Computed values

| formula | space group | system | functional | remark | result |
|---|---|---|---|---|---|
| tetragonal intermetallic Fe8Sn(001) surface | I4/mmm, tetragonal | 7.1-Å-thick slab | HSE06 | - | density of states within about 0.2 eV of the Fermi level 0.293 states/eV per atom; spin polarisation near the Fermi level -20.80 %; largest spin moment on one atom 3.215 μB |
| trigonal intermetallic RuCoCu2Al6(11-20) surface | P3m1, trigonal | 6.1-Å-thick slab | HSE06 | - | density of states within about 0.2 eV of the Fermi level 0.418 states/eV per atom |
| tetragonal intermetallic Ti4MoIr3(100) surface | I4/mmm, tetragonal | 10.9-Å-thick slab | HSE06 | - | density of states within about 0.2 eV of the Fermi level 0.401 states/eV per atom |
| Ba3Pd2Ge4 | C2/m | (110) surface, 11.9 Å film | HSE06 | - | density of states within about 0.2 eV of the Fermi level 0.497 states/eV per atom |
| monoclinic palladium gold telluride (Pd8Au2Te) | C2/m, monoclinic | (110) slab, 3.9-Å-thick slab | optB88-vdW | - | density of states within about 0.2 eV of the Fermi level 1.230 states/eV per atom |
| cubic intermetallic Y2CoZn(110) surface | Fm-3m, cubic | 12.0-Å-thick slab | r²SCAN+rVV10 | - | density of states within about 0.2 eV of the Fermi level 0.822 states/eV per atom |
| trigonal europium cadmium antimonide (EuCd2Sb2) | P-3m1, trigonal | (0001) slab, 14.9-Å-thick slab | r2SCAN | doubtful | density of states within about 0.2 eV of the Fermi level 0.432 states/eV per atom |
| LaIrRhAs2 | P4/nmm | (100) surface, 4.3 Å film | PBEsol | - | density of states within about 0.2 eV of the Fermi level 0.421 states/eV per atom |
| Ba6Pt2Au | P-31m | (10-10) surface, 6.8 Å film | r²SCAN+rVV10+SOC | - | density of states within about 0.2 eV of the Fermi level 0.792 states/eV per atom |
| tetragonal intermetallic Ta8Pt(100) surface | I4/mmm, tetragonal | 4.8-Å-thick slab | r²SCAN+SOC | - | density of states within about 0.2 eV of the Fermi level 1.046 states/eV per atom |
| orthorhombic intermetallic BaCu2Al(010) surface | Pmmn, orthorhombic | 6.9-Å-thick slab | TM | doubtful | density of states within about 0.2 eV of the Fermi level 0.805 states/eV per atom |
| MgHfZn2 | Fm-3m | - | PBEsol | - | density of states within about 0.2 eV of the Fermi level 0.289 states/eV per atom; mean Fermi velocity 5.909 10⁵ m/s; shear modulus (Hill average) 52.64 GPa; Young's modulus (Hill average) 132.9 GPa; elastic constant C11 138.3 GPa; elastic constant C12 70.47 GPa |